First-principles data

Within r2SCAN, Y3Pd2 (space group R-3) is found to have a spin polarisation of the current, negative for the minority spin of 0.0 %, a lowest plasma frequency of any direction of 1.72 eV, a highest plasma frequency of any direction of 2.08 eV, a resistivity times mean free path of 28.0 10⁻¹⁶ Ω m², a resistivity times mean free path, along the best axis of 22.5 10⁻¹⁶ Ω m² and a resistivity times mean free path, along the worst axis of 31.9 10⁻¹⁶ Ω m².
FeRhIr$_{4}$ (space group Pmmm) was studied in r2SCAN, where its spin polarisation of the current, negative for the minority spin equals 5 %, its lowest plasma frequency of any direction equals 4.69 eV, its highest plasma frequency of any direction equals 7.43 eV, its resistivity times mean free path equals 7.1 10⁻¹⁶ Ω m², its resistivity times mean free path, along the best axis equals 4.9 10⁻¹⁶ Ω m² and its resistivity times mean free path, along the worst axis equals 10.1 10⁻¹⁶ Ω m².
Within r2SCAN, Ca$_{3}$Ga$_{4}$As (space group R$\bar{3}$m) is found to have a spin polarisation of the current, negative for the minority spin of 0.0 %, a lowest plasma frequency of any direction of 1.78 eV, a highest plasma frequency of any direction of 2.34 eV, a resistivity times mean free path of 34.6 10⁻¹⁶ Ω m², a resistivity times mean free path, along the best axis of 30.6 10⁻¹⁶ Ω m² and a resistivity times mean free path, along the worst axis of 47.0 10⁻¹⁶ Ω m².
UMoCo2 (space group P2221) was studied in r2SCAN, where its spin polarisation of the current, negative for the minority spin equals 0.0 %, its lowest plasma frequency of any direction equals 1.53 eV, its highest plasma frequency of any direction equals 1.92 eV, its resistivity times mean free path equals 23.0 10⁻¹⁶ Ω m², its resistivity times mean free path, along the best axis equals 19.4 10⁻¹⁶ Ω m² and its resistivity times mean free path, along the worst axis equals 26.0 10⁻¹⁶ Ω m².
Within PBE, Y$_{4}$ZrGe$_{3}$ (space group P$\bar{3}$1m) is found to have a spin polarisation of the current, negative for the minority spin of 0.0 %.
Within r2SCAN+rVV10, MgRhH (space group P4/mmm) is found to have a spin polarisation of the current, negative for the minority spin of 0.0 %, a root-mean-square Fermi velocity of 7.83 10⁵ m/s, a lowest plasma frequency of any direction of 5.06 eV, a resistivity times mean free path of 11.3 10⁻¹⁶ Ω m², a resistivity times mean free path, along the best axis of 7.8 10⁻¹⁶ Ω m² and a resistivity times mean free path, along the worst axis of 14.5 10⁻¹⁶ Ω m².
Y$_{3}$Ni$_{4}$Ga$_{7}$ (space group Immm) was studied in r2SCAN, where its spin polarisation of the current, negative for the minority spin equals 0.0 %, its lowest plasma frequency of any direction equals 2.66 eV, its highest plasma frequency of any direction equals 4.93 eV, its resistivity times mean free path equals 14.8 10⁻¹⁶ Ω m², its resistivity times mean free path, along the best axis equals 9.8 10⁻¹⁶ Ω m² and its resistivity times mean free path, along the worst axis equals 28.6 10⁻¹⁶ Ω m².
TiTc$_{2}$ (space group I4/mmm) was studied in r2SCAN, where its spin polarisation of the current, negative for the minority spin equals 0.0 %, its lowest plasma frequency of any direction equals 4.76 eV, its highest plasma frequency of any direction equals 6.03 eV, its resistivity times mean free path equals 9.3 10⁻¹⁶ Ω m², its resistivity times mean free path, along the best axis equals 8.3 10⁻¹⁶ Ω m² and its resistivity times mean free path, along the worst axis equals 12.6 10⁻¹⁶ Ω m².